Computed values

formula  space group  system  functional  remark  result
uncovered (110) face of molybdenum  -  C atom (bonded to 2 C and F, and to 2 Mo of the surface) of intact adsorbed hexafluorobutadiene, θ = 0.89 nm⁻²  PBEsol ΔSCF on r2SCAN+rVV10 geometries  not checked against measurements; at best metastable, as a reacted form is lower  core-level C 1s binding-energy shift (relative to C bonded to 2 C and F in gaseous C4F6, after adding the adsorbate-free surface's work function) -3.35 eV
reaction SiN(C(CH3)(NCH3))(CH3)* → Me-amd* + Si* on Co/Si-terminated CoSi(100)  -  Me-amd: N,N'-dimethylacetamidinate  harmonic transition-state theory on optB88-vdW//rev-vdW-DF2  the same calculation in rev-vdW-DF2 missed its lab check on barriers; no saddle, as the path falls straight to the products  log10 k_fwd (s⁻¹) at 200 °C 12.3; log10 k_fwd (s⁻¹) at 300 °C 12.5; log10 k_fwd (s⁻¹) at 400 °C 12.6; log10(k_rev/s⁻¹) at 300 °C, per site at unit coverages 6.9
B31 nickel monosilicide  -  Al_Si center  DFT-PBEsol  not checked against measurements  V_rel 1.6 Å³; rate of change of formation energy with (001) in-plane biaxial tensile strain -21 meV/%; ∂E_form/∂ε for [100] uniaxial loading with free lateral relaxation, tensile strain positive -5 meV/%
clean (110) facet of W  -  reaction Hf(NMe2)4 → C8H23HfN4* + H* (by C-H scission; Hf(NMe2)4 = tetrakis(dimethylamido)hafnium) at a full inhibitor layer of HCOOH (bound by HCOOH → CHO2* + ½ H2; 7.4 per nm²), at a gas pressure of 10 Pa, in a 1.48 nm² simulation cell  transition-state theory on rev-vdW-DF2//r2SCAN+rVV10  not checked against measurements; the inhibitors move aside, over an unknown barrier; with estimated vibrations  Arrhenius activation energy at 250 °C, relative to the adsorbed state 1.27 eV; log10 of the surface reaction rate constant relative to the adsorbed state, k in s⁻¹, T = 250 °C 0.8; log10 of the reverse rate constant in s⁻¹ at 250 °C 3.2; log10 of the reaction probability at 250 °C -12.6
gas-phase reaction Pt(CH3)3Cp → Pt(CH3)3 + Cp  -  -  a collision-limit estimate on PBE0-D3(BJ) with Lindemann falloff  not checked against measurements  lg(k_upper / s⁻¹) at 300 °C, 100 Pa of N2 -6.4
Fe + Te system (two neutral atoms in free space)  -  lowest-energy spin-unrestricted solution found  scalar-relativistic r2SCAN  -  number of spin-up minus spin-down electrons with the atoms 0.7 Å apart 2; number of spin-up minus spin-down electrons with the atoms 0.8 Å apart 0.00; number of spin-up minus spin-down electrons with the atoms 0.9 Å apart 0.00; number of spin-up minus spin-down electrons with the atoms 1 Å apart 2; number of spin-up minus spin-down electrons with the atoms 1.1 Å apart 2; number of spin-up minus spin-down electrons with the atoms 1.2 Å apart 2
gas-phase reaction V(NiPr2)4 → V(NHiPr)(NiPr2)3 + propene  -  -  ωB97M(2)//PBE0-D3(BJ)  not checked against measurements  298 K reaction enthalpy 25.7 kJ mol⁻¹
tetragonal lutetium nickel germanide (LuNi2Ge2)  I4/mmm  -  r2SCAN + spin-orbit coupling  not checked against measurements  combined area of the spin-up and spin-down Fermi surfaces 28.3 Å⁻²; vF (Fermi-surface average) 5.48 ×10⁵ m/s; N(EF) 0.604 states/(eV atom)
isolated Be⁰–Be⁰ atom pair  -  most stable electronic state found, E = 0 for the dissociated atoms  scalar-relativistic MP2  not checked against measurements  energy relative to the separated atoms at R = 0.05 Å 3515.5 eV; energy relative to the separated atoms at R = 0.07 Å 2280.3 eV; energy relative to the separated atoms at R = 0.1 Å 1402.8 eV; energy relative to the separated atoms at R = 0.125 Å 1019.7 eV; energy relative to the separated atoms at R = 0.15 Å 777.5 eV; energy relative to the separated atoms at R = 0.2 Å 491.7 eV
hexagonal tantalum disilicide  P6222  vacancy-assisted titanium migration, Ta-site species + V_Ta pair, chemical-potential range cut off by elemental precipitation or spontaneous vacancies, stability against other compounds not imposed  RPBE on r2SCAN geometries  the same calculation in r2SCAN missed its lab check; an upper bound; diffusion in real samples may be far faster  activation energy of diffusion with equilibrium vacancies, Ta-rich 8.28 eV; activation energy of diffusion with equilibrium vacancies, Si-rich 6.94 eV
AlN glass  -  reaction Al-N + NH3 → Al-NH2 + H-N of one molecule with one Al-N bond, for a single typical 1.9 Å bond, target Al 4-fold coordinated by N, leaving N 4-fold by Al at 112°, 116° and 121° to the bond  rev-vdW-DF2 on r2SCAN+rVV10 geometries  barely checked against measurements; a learned potential made the glass; other bonds change too; probably about 0.2 eV too low, to judge by coupled cluster on molecules; the search is unsure in glasses with a metal; next to no barrier is left with zero-point energy; the attacked bond doesn't fully break  reaction barrier measured from the molecule's most stable state beside the bond 0.12 eV
LuRuGe  Pnma  r2SCAN structure, axes b < a < c  DFT-HSE06  -  vF (Fermi-surface average) 3.81 ×10⁵ m/s
atomic H on the Si-terminated MnP-type RhSi(011) surface  -  axes b < a < c, 1.3 H atoms/nm², most stable site  rev-vdW-DF2  -  perpendicular height of hydrogen measured from the outermost atoms of the clean surface 0.53 Å; shortest H–Rh distance 1.74 Å; QTAIM charge of H -0.12 e
BaF2(111)  -  reaction Ba* + F* + Sn(acac)2(g) → Ba(acac)* + SnF(acac)(g) at a top Ba atom (originally bonded to 7 F), cell area 1.48 nm²  r2SCAN+rVV10  not checked against measurements  ligand uptake energy (negative = exothermic) 0.03 eV
P + Pt system (two neutral atoms in free space)  -  most stable electronic state found, E = 0 for the dissociated atoms  scalar-relativistic r2SCAN  not checked against measurements; lacks spin-orbit coupling, which matters here  energy relative to the separated atoms at R = 1.6 Å 1.418 eV; energy relative to the separated atoms at R = 1.8 Å -3.171 eV; energy relative to the separated atoms at R = 2 Å -4.264 eV
clean (0001) facet of Ru  -  trimethoxy(propyl)silane adsorbed, supercell area of 1.01 nm²  optB88-vdW//r2SCAN+rVV10  not checked against measurements  molecular E_ads, negative for exothermic adsorption -1.58 eV